Simulation summary

When Se substituting for Ir at the (111) coherent twin boundary in iridium [Fm3̄m] is calculated with r2SCAN meta-GGA (remark: this method missed its lab check), the change in the fault energy per 1% of sites (estimated for a dilute random solution) is -11.1 mJ/m².
We ran RPBE//rev-vdW-DF2 on the reaction CH3CH2I* → CH2CH2I* + H* on Mo(110) precovered with 2.3 (Cp) per nm² (1.75 nm² cell) (remark: any barrier to entering the layer is left out; the saddle is mainly another motion than the bond's breaking; further bonds break past the saddle) and found that its energy of the transition state relative to the gas-phase reactant is 0.07 eV.
We ran r2SCAN meta-GGA on vacancy-mediated Sn diffusion in nickel monoaluminide [Pm3̄m] (Sn substituting for Ni together with an Ni vacancy as the initial state, whose lowest-energy solute-vacancy complex places Sn on an Al site) (remark: this method missed its lab check; an upper bound) and found that its activation energy of diffusion at a fixed vacancy concentration is 1.96 eV.
We ran G0W0@ωB97X-D3(BJ)//ωB97X-D3(BJ) on gaseous Rh(EtCp)(cod) (name: (1,5-cyclooctadiene)(ethylcyclopentadienyl)rhodium) (remark: not checked against measurements) and found that its binding energy of occupied level 19 (counted from the highest, with levels of like energy grouped) is 16.2 eV, its binding energy of occupied level 20 (counted from the highest, with levels of like energy grouped) is 16.6 eV, its binding energy of occupied level 21 (counted from the highest, with levels of like energy grouped) is 16.9 eV, its binding energy of occupied level 22 (counted from the highest, with levels of like energy grouped) is 17.5 eV, its binding energy of occupied level 23 (counted from the highest, with levels of like energy grouped) is 17.8 eV and its binding energy of occupied level 24 (counted from the highest, with levels of like energy grouped) is 19.1 eV.
We ran HSE06 ΔSCF on r2SCAN geometries on the Mg–Mg complex (Mg_B–Mg_B) in h-boron nitride [P6₃/mmc] (at the measured lattice, charge 0, atom: Mg with 5 N at 1.95 to 2.43 Å and 2 B at 2.34 to 2.43 Å, part of the defect) (remark: such values missed their lab check, which had only other elements; the frozen core may make Mg's shifts 10 to 20% too large) and found that its core-level Mg 2p binding-energy shift (relative to Mg on B's site at charge -1) is 2.83 eV.
We ran r2SCAN meta-GGA on an O atom (bonded to 1 In and 3 Zn; 2.88 Å from the defect) at an O vacancy (charge 0; the missing O was bonded to 2 In and 2 Zn; nearest metals Zn at 1.8 Å, In at 2.2 Å, In at 2.2 Å, Zn at 2.4 Å and Zn at 3.1 Å) in a-In-Zn-O (cation ratio In:Zn = 1:3) (remark: such values missed their lab check; a learned potential made the glass; it may ionize in a larger cell) and found that its quadrupole coupling C_Q of ¹⁷O is 1.58 MHz and its field-gradient asymmetry η is 0.61.
We ran PBEsol on rescaled r2SCAN geometries on an interstitial Br atom (Brᵢ) in hafnium mononitride [Fm3̄m] (ground-state configuration, Br kicks out N and occupies its site, 4 N + 6 Hf neighbours, host N off lattice sites, μ_Br from Br₂(g)) (remark: not checked against measurements; the small cell strains the interstitial, raising its energy) and found that its solution energy (without zero-point energy) is 10.00 eV and its solution energy (with zero-point energy from r2SCAN) is 10.04 eV.
We ran r2SCAN meta-GGA on polar orthorhombic (Pca21) HfO2 with N on 3.12% of the anion sites and F on 3.12% of the anion sites (stress-free, Hf32O60N2F2 cell, uniform polarization reversal with the polar and spacer layers swapping roles) (remark: not checked against measurements) and found that its energy of the reversed state relative to the start, with the dopants left in place is 51.5 meV per formula unit and its spontaneous polarization (half the charge switched along c) is 48.8 μC/cm².
When wurtzite-type GaN with beryllium substituted on 16.7% and germanium on 16.7% of the cation sites (cell relaxed to zero stress, single Ga₃₂Be₈Ge₈N₄₈ SQS, all units switched together via the layered hexagonal phase) is calculated with GGA-PBEsol (remark: not checked against measurements), the switching barrier is 444.9 meV per formula unit, the energy of the reversed state relative to the start, with the dopants left in place is 1.5 meV per formula unit and the spontaneous polarization (half the charge switched along c) is 139.7 μC/cm².
We ran HSE06+D3(BJ) on near-interface V_S, amorphous Al₂O₃ on 1L MoS₂ (z = 1.5 Å into the ML MoS₂ from interface 1, site with 3 Mo nearest neighbours) (remark: one site in one model; this method missed its lab check) and found that its transition level above valence band of monolayer MoS2 (+1/0) is 0.11 eV, its transition level below conduction band of monolayer MoS2 (+1/0) is 2.01 eV, its transition level above valence band of amorphous Al2O3 (+1/0) is 0.65 eV and its transition level below conduction band of amorphous Al2O3 (+1/0) is 4.79 eV.
When an O atom (bonded to 3 Zn; 3.44 Å from the defect) at interstitial H (charge -1; as a hydroxyl; nearest metals Ga at 2.3 Å, Zn at 2.5 Å, Ga at 2.7 Å, Zn at 2.8 Å and Ga at 2.9 Å) in a-Ga-Zn-O (cation ratio Ga:Zn = 2:1) is calculated with r2SCAN meta-GGA (remark: not checked against measurements; a learned potential made the glass; metals trap two of the electrons; without the cell's charged background, about 0.2 eV higher per unit of positive charge; with the core hole its sign may differ), the initial-state O 1s binding-energy shift (relative to its element's mean in the defect-free film) is -1.01 eV and the initial-state O 1s binding-energy shift (relative to the same atom without the defect) is 0.09 eV.
We ran GGA-PBEsol on the band of the antisymmetric C-H stretch of CH3 bonded to Si (6 modes per cell) at the reacting site after the step O-H* + SiMe3(NMe2) → O-SiMe3* + HNMe2 on (0001)-oriented β-Si₃N₄ with 6.0 OH and 6.0 NH surface species per nm² (A_cell = 1.5 nm²) (remark: not checked against measurements; the product may have lower forms; rough, from few k-points) and found that its infrared intensity (per cell, summed over both in-plane directions) is 5.2 km/mol.
We ran r2SCAN+rVV10 on the band of the C-O stretch of O bonded to C and Hf (mixed with the Si-O stretch of O bonded to Hf and Si; the lower in wavenumber of 2 such; one mode per cell) at the reacting site after the step O-HfCl3* + iPrOH → O-HfCl2(OiPr)* + HCl (earlier: HfCl4 binds at O-H and loses Cl as HCl) on Q³ α-cristobalite SiO₂(101) surface (4.9 SiOH nm⁻²) (A_cell = 1.6 nm²) (remark: the product may have lower forms) and found that its mean length of the stretching bonds is 1.421 Å, its Cartesian force constant between the bond's two atoms (along the bond) is 16.0 eV/Å² and its share of the named motion in the band is 24 %.
When CoPtO2 [R-3m] is calculated with HSE06 hybrid DFT (remark: not checked against measurements), the Fermi surface area summed over both spins is 13.4 Å⁻², the mean Fermi velocity is 14.1 ×10⁵ m/s and the density of states at the Fermi level is 0.0600 states/(eV atom).
We ran rev-vdW-DF2 on the band of the skeletal bend at B bonded to two F and Ru (mixed with the Ru-F stretch of F bonded to B and Ru; the higher in wavenumber of 2 such; one mode per cell) at the reacting site before the step F* + BF2* → BF3 (earlier: BF3 dissociates at its bond to F) on Ru(0001) with no preadsorbed species (A_cell = 1.0 nm²) (remark: such values missed their lab check in r2SCAN+rVV10) and found that its harmonic wavenumber is 545 cm-1.
When N on C's site in C [Fd-3m] (net spin 1 μB at charge 0 and 0 μB at charge -1) is calculated with HSE06 hybrid DFT (remark: such barriers missed their lab check, and real ones can be far lower), the classical capture barrier from the configuration-coordinate curves (electron capture at charge 0) is 0.12 eV and the Marcus capture barrier (electron capture at charge 0) is 0.11 eV.
We ran r2SCAN+rVV10 on a neutral Al atom on Si's site in clean Si(001)-(2×1) under −1.5% biaxial strain (lateral cell area of 2.29 nm²) (remark: this method missed its lab check; may include the trapping of the dopant's carrier) and found that its segregation energy from the ninth atomic layer to the top atomic layer (negative if favourable) is -1.27 eV, its segregation energy from the ninth atomic layer to the third atomic layer (between the dimer rows) (negative if favourable) is -0.44 eV, its segregation energy from the ninth atomic layer to the fourth atomic layer (between the dimer rows) (negative if favourable) is -0.23 eV and its segregation energy from the ninth atomic layer to the sixth atomic layer (negative if favourable) is -0.05 eV.
When the recoil ejection of MoF from the surface of monolayer of MoS2, then modified (S replaced by F: 1.4 per nm²) (kick along the outward normal to the group MoF as a whole with ligands that it shared with its neighbours, which has 5 Mo-S and 2 F-Mo bonds to the surface and whose Mo lies 1.58 Å below the highest atom, 1.40 nm² cell at 0 K) is calculated with r2SCAN meta-GGA (remark: not checked against measurements), the frozen-atom removal energy (to take neutral MoF far away with every atom frozen) is 11.63 eV.
We ran HISS on HfSiO₄/Si(001) interface with a nearby oxygen vacancy (depth 5.6 Å in a-HfSiO₄ from interface 1, top Si(001) face/HfSiO₄, site bound to 1 Si and 1 Hf) (remark: one site in one model; not converged with the cell's size; a lower structure may be missing; the same calculation in HSE06 missed its lab check) and found that its transition level above valence band of Si (+2/0) is 0.01 eV.
We ran HSE06 hybrid DFT on N on O's site next to interstitial H in alpha-quartz GeO2 [P3121] (charge +1, spin 1/2, about C1 symmetry, nucleus: O with 2 Ge at 1.73 to 1.75 Å, 2.73 Å from the atom with the most spin) and found that its isotropic ¹⁷O hyperfine coupling a is -8.04 MHz, its axial ¹⁷O hyperfine coupling b (A∥ = a + 2b) is -5.21 MHz, its quadrupole coupling eQVzz/h of ¹⁷O is -7.44 MHz, its field-gradient asymmetry η is 0.59, its net spin on the atom (in its Voronoi cell) is 0.027 electrons and its net s spin on the atom (in its PAW sphere) is 0.001 electrons.
When the reaction O-ZnMe* + H2O → O-Zn(OH)* + CH4 (co-reactant's ligand exchange; following O-H* + ZnMe2 → O-ZnMe* + CH4; the grafted Zn is bonded to two O of the surface) on OH-functionalized amorphous InGaZnO₄ (6.9 groups/nm²) (lateral cell size 1.16 nm²) is calculated with HSE06-D3(BJ)//r2SCAN+rVV10 (remark: not checked against measurements; one patch of a glass that a learned potential made), the adsorption energy before reaction (negative if bound) is -0.89 eV, the reaction energy (from the separated reactants to the separated products) is -0.08 eV, the reaction energy (from the separated reactants to the separated products, at the best site found) is -0.89 eV, the reaction energy (from the separated reactants to the adsorbed products, before desorption) is -0.36 eV and the desorption energy of the gaseous product is 0.28 eV.
We ran r2SCAN meta-GGA on an In atom (bonded to 6 O; 2.91 Å from the defect) at interstitial H (charge +1; as a hydroxyl; nearest metals Ga at 2.4 Å, In at 2.6 Å, Ga at 2.9 Å, In at 2.9 Å and In at 3.1 Å) in a-In-Ga-O (cation ratio In:Ga = 2:1) (remark: such values missed their lab check, which had only other elements; a learned potential made the glass) and found that its quadrupole coupling C_Q of ¹¹⁵In is 245 MHz and its field-gradient asymmetry η is 0.42.
We ran PBEsol on HSE06 geometries on the N–Se complex (N_As–Se_As) in ZB gallium(III) arsenide (charge 0, spin 1/2, about Cs symmetry, nucleus: N with 4 Ga at 2.04 to 2.07 Å, part of the defect, 2.04 Å from the atom with the most spin) (remark: this charge is never the stable one; the cell is far too small for this state) and found that its isotropic ¹⁴N hyperfine coupling a is 99.8 MHz, its axial ¹⁴N hyperfine coupling b (A∥ = a + 2b) is 0.33 MHz, its quadrupole coupling eQVzz/h of ¹⁴N is -0.16 MHz and its net spin on the atom (in its Voronoi cell) is 0.052 electrons.
We ran TASK on r2SCAN geometries on α-Ga2O3 (R-3c) with Al on 6.25% of the Ga sites (2.6×10²¹ cm⁻³) (periodic array of neutral dopants, at the undoped r2SCAN lattice, no spin-orbit coupling) (remark: not checked against measurements) and found that its number of free carriers per dopant in the host's bands is 0.00.